When the copper technetium oxide CuTcO4 in Cmcm is calculated with r2SCAN+U+rVV10, the volume per atom is 13 Å³/atom.
When GaInZnP4H4 in I-4 is calculated with hybrid DFT (HSE06), the volume per atom is 18 Å³/atom.